DFT results

Q: What does DFT-r2SCAN give for interstitial Hf in wurtzite aluminum nitride (in the lowest-energy configuration along its migration path) (remark: a rival form or path lies close; not checked against measurements)?
A: The relaxation volume of the defect with charge +2, electron chemical potential at the VBM is 23.4 Å³ and the ΔV$_{rel}$ (q = +2, E$_F$ = E$_C$) is 36.9 Å³.